{"compound": "IrPd2Ni5Si8", "space_group": "Pm", "system": "Li substituting for Ni (site 2 of 5), 10% Li", "method": "PBE", "electronic density of states near the Fermi level (within about 0.4 eV) [states/eV per atom]": 0.320}